First-principles data

compound & theory & result \\
\hline
V$_3$B$_2$(100) [P4/mbm] deposited on HgCdTe$_2$(001) [P$\bar{4}$m2] [zincblende (100)] & r2SCAN+rVV10 & minimum interfacial distance 2.25 Å; interface dipole (ID) -0.847 eV \\
Pt(110) [Fm$\bar{3}$m] deposited on Ag$_2$BaGeS$_4$(100) [I$\bar{4}$2m] & r2SCAN+rVV10 & minimum interfacial distance 2.27 Å; interface dipole (ID) 0.320 eV \\
Ni(100) [Fm$\bar{3}$m] deposited on NaTmS$_2$(10$\bar{1}$4) [R$\bar{3}$m] & r2SCAN+rVV10 & minimum interfacial distance 2.32 Å; interface dipole (ID) 1.73 eV \\
Co$_2$Si(100) [Pnma] deposited on SrSiO$_3$(11$\bar{1}$) [C2/c] & r2SCAN+rVV10 & minimum interfacial distance 1.83 Å; interface dipole (ID) 0.390 eV \\
HfSe$_3$(001) [P2$_1$/m] deposited on Si(100) [Fd$\bar{3}$m], fit 4 & r2SCAN+rVV10 & minimum interfacial distance 2.36 Å \\
NdGa$_2$(10$\bar{1}$2) [P6/mmm] deposited on RbCaF$_3$(100) [Pm$\bar{3}$m] & r2SCAN+rVV10 & minimum interfacial distance 2.49 Å; interface dipole (ID) 2.26 eV \\
Fm-3m Pt(100) on Fm-3m SrO(100) & r2SCAN+rVV10 & minimum interfacial distance 2.07 Å; interface dipole (ID) 3.10 eV \\
Au(111) [Fm$\bar{3}$m] deposited on K$_2$SiF$_6$(111) [Fm$\bar{3}$m] & r2SCAN+rVV10 & minimum interfacial distance 3.21 Å; interface dipole (ID) 0.718 eV \\
NbN(100) [Fm$\bar{3}$m] deposited on Te$_4$O$_9$(0001) [R$\bar{3}$] & r2SCAN+rVV10 & minimum interfacial distance 1.83 Å; interface dipole (ID) -1.28 eV \\
YRh$_2$(111) [Fd$\bar{3}$m] deposited on SrAgP(10$\bar{1}$0) [P6$_3$/mmc] & r2SCAN+rVV10 & minimum interfacial distance 2.31 Å; interface dipole (ID) -0.244 eV \\
PdSb$_2$(100) [Pa$\bar{3}$] deposited on LuNiSb(110) [F$\bar{4}$3m] & r2SCAN+rVV10 & minimum interfacial distance 2.61 Å; interface dipole (ID) 0.927 eV \\
NbGe$_2$(10$\bar{1}$0) [P6$_2$22] deposited on CdSnAs$_2$(110) [I$\bar{4}$2d] & r2SCAN+rVV10 & minimum interfacial distance 2.44 Å; interface dipole (ID) -0.861 eV \\
Ir$_3$Si(001) [I4/mcm] deposited on La$_2$O$_3$(01$\bar{1}$1) [P$\bar{3}$m1] & r2SCAN+rVV10 & minimum interfacial distance 2.03 Å; interface dipole (ID) 1.77 eV \\
NbN(100) [Fm$\bar{3}$m] deposited on ScNbO$_4$(010) [P2/c] & r2SCAN+rVV10 & minimum interfacial distance 2.15 Å; interface dipole (ID) -0.221 eV \\
PdTe(10$\bar{1}$0) [P6$_3$/mmc] deposited on La$_2$Si$_2$O$_7$(001) [P2$_1$/c] & r2SCAN+rVV10 & minimum interfacial distance 2.06 Å; interface dipole (ID) 0.657 eV \\
Au(111) [Fm$\bar{3}$m] deposited on YAlO$_3$(100) [Pnma] & r2SCAN+rVV10 & minimum interfacial distance 2.31 Å; interface dipole (ID) 0.781 eV \\
Mg(0001) [P6$_3$/mmc] deposited on Cu$_2$ZnSiS$_4$(010) [Pmn2$_1$] & r2SCAN+rVV10 & minimum interfacial distance 2.56 Å; interface dipole (ID) -0.258 eV \\
HfH$_2$(101) [I4/mmm] deposited on GeTe(100) [Fm$\bar{3}$m] & r2SCAN+rVV10 & minimum interfacial distance 2.32 Å; interface dipole (ID) -0.538 eV \\
TiAlN$_2$(110) [P4/mmm] [rock salt (100)] deposited on CdS(110) [F$\bar{4}$3m], fit 2 & r2SCAN+rVV10 & minimum interfacial distance 2.34 Å; interface dipole (ID) -2.06 eV \\
LaCd(100) [Pm$\bar{3}$m] deposited on ScPdSb(100) [F$\bar{4}$3m], fit 2 & r2SCAN+rVV10 & minimum interfacial distance 2.82 Å; interface dipole (ID) -1.02 eV \\
P-62m TaN(10-10) on I4/m Ga2Te5(100) & r2SCAN+rVV10 & minimum interfacial distance 2.78 Å \\
YGe(111) [Cmcm] deposited on CaZn$_2$P$_2$(0001) [P$\bar{3}$m1] & r2SCAN+rVV10 & minimum interfacial distance 2.42 Å; interface dipole (ID) -0.531 eV \\
Fm-3m ScB12(110) on Fm-3m MgO(100) & r2SCAN+rVV10 & minimum interfacial distance 1.52 Å; interface dipole (ID) 3.71 eV \\
Pnnm NiSb2(010) on I4/mmm Na2HgO2(001) & r2SCAN+rVV10 & minimum interfacial distance 3.10 Å; interface dipole (ID) 1.24 eV \\